DFT results

With vdW-DF2, we obtain for SrB2MnO6 [R-3] (spins parallel) a highest spin moment of any atom of 2.720 μ_B. With r²SCAN+rVV10, we obtain for Cs2InCrCl6 [Fm-3m] (on the lattice of Cs2InCrBr6) a highest spin moment of any atom of 2.988 μ_B. Calculations on Gd2CN2O2 [P-3m1] (+1.6% biaxial strain in the (0001) plane, other dimensions held) with PBEsol yield a highest spin moment of any atom of 6.782 μ_B, a total energy per atom referenced to zero strain of 5.437 meV/atom and an average in-plane stress (σxx + σyy)/2 (tensile > 0) of 4.006 GPa. Calculations on Cs2RbCrF6 [Fm-3m] with r²SCAN+rVV10 yield a highest spin moment of any atom of 2.544 μ_B. Calculations on Hf3MnPd12 [P4/mmm] (+1.5% shear strain between [001] and [110]) with PBEsol (remark: doubtful: the result may have an error that comes from the set-up or the analysis) yield a highest spin moment of any atom of 4.011 μ_B. With HSE06, we obtain for FeAg2CuO4 [P2/m] (remark: doubtful) a highest spin moment of any atom of 2.039 μ_B. With MVS, we obtain for Ba2ErNbO6 [Fm-3m] a highest spin moment of any atom of 3.619 μ_B. Calculations on MnTiF6 [Fm-3m] with LDA+U yield a highest spin moment of any atom of 4.183 μ_B.